Calculated properties

* monoclinic ZrO2, O_i center, M_tot = 1 μ_B at q = -1, M_tot = 0 μ_B at q = -2: DD-r2SCAN (remark: one charge is never the lowest (negative U)) mass-weighted displacement ΔQ between the charge states (-1/-2) 3.56 amu^½ Å, largest displacement of an atom between the charge states (-1/-2) 0.38 Å
* beta-Ga2O3 (space group C2/m), Re on Ga's site, on the Ga site with 6 O neighbours at a mean 2.00 Å, net spin 0 μB at charge +4 and 1 μB at charge +3, in a metastable form at charge +4: HSE06 mass-weighted displacement ΔQ between the charge states (+4/+3) 2.78 amu^½ Å, largest displacement of an atom between the charge states (+4/+3) 0.22 Å
* alpha-Al2O3, Mo_Al center, M_tot = 2 μ_B at q = -1, M_tot = 1 μ_B at q = -2: HSE06 mass-weighted displacement ΔQ between the charge states (-1/-2) 1.53 amu^½ Å, largest displacement of an atom between the charge states (-1/-2) 0.13 Å
* zinc blende InP, Pd_In center, M_tot = 3 μ_B at q = 0, M_tot = 2 μ_B at q = -1: HSE06 (remark: the spin is unsure) mass-weighted displacement ΔQ between the charge states (0/-1) 2.71 amu^½ Å, largest displacement of an atom between the charge states (0/-1) 0.11 Å
* Si on Hf's site near the interface of amorphous HfO2 on amorphous In3GaZn2O8, 2.5 Å into the amorphous HfO2 from interface 1, at a site bonded to 8 O: HSE06 (remark: one site in one model; the glass itself may hold the carrier; involves a charge at which the stack's own anions bond to each other; not converged with the cell's size; this method missed its lab check; includes rebonding) mass-weighted displacement ΔQ between the charge states (+4/+2) 17.7 amu^½ Å
* zinc-blende GaP (space group F-43m), Cl on P's site, net spin 1 μB at charge +1 and 0 μB at charge 0: HSE06 (remark: one charge is never the lowest (negative U)) mass-weighted displacement ΔQ between the charge states (+1/0) 12.53 amu^½ Å, largest displacement of an atom between the charge states (+1/0) 0.94 Å
* interstitial O near the interface of SiO2 on Si(111), 2.9 Å into the amorphous SiO2 from interface 1, bonded to 1 O + 1 Si at charge 0, bonded to 2 Si at charge -2: HSE06 (remark: one site in one model; one charge is only metastable; includes a wider rearrangement of the stack; this method missed its lab check; includes rebonding) mass-weighted displacement ΔQ between the charge states (-1/-2) 17.3 amu^½ Å
* c-Si, (F_i–Pt_Si) defect complex, total magnetic moment 1 μB for q = 0 and 0 μB for q = -1, metastable configuration at q = 0: HISS mass-weighted displacement ΔQ between the charge states (0/-1) 1.98 amu^½ Å, largest displacement of an atom between the charge states (0/-1) 0.12 Å
* interstitial H near the interface of amorphous Al2O3 on ZnO(11-20), 2.7 Å inside a-Al2O3 from interface 1, coordinated by 1 O (q = +1) or 2 Al (q = -1): HSE06 (remark: one site in one model; one charge is only metastable; not converged with the cell's size; this method missed its lab check; includes rebonding) mass-weighted displacement ΔQ between the charge states (+1/0) 10.5 amu^½ Å
* B1 MgO, Os_Mg center, M_tot = 1 μ_B at q = +1, M_tot = 0 μ_B at q = 0: DD-r2SCAN mass-weighted displacement ΔQ between the charge states (+1/0) 1.07 amu^½ Å, largest displacement of an atom between the charge states (+1/0) 0.09 Å
* 4H-SiC (space group P63mc), Ga on Si's site next to vanadium (V, which isn't a vacancy) on Si's site, on the hexagonal site of Si and the quasi-cubic site of Si, net spin 0 μB at charge 0 and 1 μB at charge -1: r2SCAN mass-weighted displacement ΔQ between the charge states (0/-1) 0.60 amu^½ Å, largest displacement of an atom between the charge states (0/-1) 0.06 Å
* rutile GeO2 (space group P42/mnm), Pd on Ge's site, net spin 0 μB at charge 0 and 1 μB at charge -1: HISS mass-weighted displacement ΔQ between the charge states (0/-1) 1.26 amu^½ Å, largest displacement of an atom between the charge states (0/-1) 0.14 Å